Computed values

an adatom of Ni on free-standing monolayer MoS2 (2H) under 2% biaxial tension | rev-vdW-DF2 (remark: not checked against measurements) | binding energy of the free neutral atom to the sheet (positive if bound): 3.50 eV